First-principles data

MgFeB$_4$ (11$\bar{2}$0) surface (space group No. 191), 7.5 Å thick film
functional: DFT-PBE
surface energy: 1.8 J/m^2

Mo6RuNi (space group Pm-3), Al substituting for Ni, 1 in 4
functional: DFT-PBEsol
electronic density of states near the Fermi level (within about 0.4 eV): 1.062 states/eV per atom

HfZr (space group No. 187)
functional: DFT-PBE
a-axis length: 3.217 Å
unit-cell edge length c: 5.127 Å
ρ$_{calc}$: 9.748 g/cm^3
⟨d$_{NN}$⟩: 3.165 Å
shortest interatomic distance d$_{min}$: 3.165 Å

VCrP2Se8 (space group C2), sheet, 1 layer
functional: hybrid DFT (HSE06)
largest atomic spin magnetic moment: 3.208 μ_B

MoReS4 (space group Pmmn)
functional: DFT (r2SCAN)
electronic density of states near the Fermi level (within about 0.4 eV): 0.391 states/eV per atom

In$_3$Ga$_3$AsP$_4$Sb (space group No. 6)
functional: PET-OMat-S (machine-learned potential)
volume per atom: 26 Å³ per atom

GeSiO$_4$ (space group No. 20), N replacing O (N$_{O}$) (site 1 of 2), doped with 12.5% nitrogen
functional: HSE06@PBE
computed occupied-unoccupied gap: 2.929 eV
total spin magnetic moment of the cell: 1 μ_B
largest atomic spin magnetic moment: 0.296 μ_B

Pb$_3$SSe$_2$ (space group No. 71)
functional: DFT (r2SCAN)
E$_f$: -0.7 eV atom⁻¹

W$_3$MoTe$_8$ (space group No. 6), Bi replacing Te (Bi$_{Te}$) (site 6 of 8), doped with 12.5% bismuth
functional: PBE+D3(BJ)
electronic density of states near the Fermi level (within about 0.4 eV): 0.373 states/eV per atom

HT-clinoenstatite MgSiO$_3$ (001) surface, 9.9 Å thick film
functional: DFT-PBEsol
remark: doubtful: it includes the strain energy of another functional's geometry
surface energy: 1.2 J/m^2

ZrMoS$_4$ (space group No. 187), neutral Mo-on-Zr antisite defect (Mo$_{Zr}$), periodic cell with 24 atoms
functional: PBE+D3(BJ)
electronic density of states near the Fermi level (within about 0.4 eV): 0.324 states/eV per atom

LiFeAs (100) surface (space group No. 129), 7.6 Å thick film
functional: DFT-PBE
E$_{vac}$ − E$_F$: 4.1 eV